First-principles data

According to r²SCAN, B on Ga's site next to interstitial N in wurtzite GaN (P63mc) (charge +3, Cs symmetry, local vibrational mode: the highest of 13, shared by the defect's N and B) has a fraction of the mode's kinetic energy localized on the defect's N atom of 0.61, a fraction of the mode's kinetic energy localized on the defect's B atom of 0.23, a kinetic energy distribution (KED) fraction of the mode for N at 1.32 Å from the defect N (higher-share atom of 2) of 0.08, a fraction of the mode's kinetic energy on an N atom 1.32 Å from the defect N (smaller fraction of 2 such atoms) of 0.08 and an angle between the c axis and the displacement of the defect N atom of 54 degrees.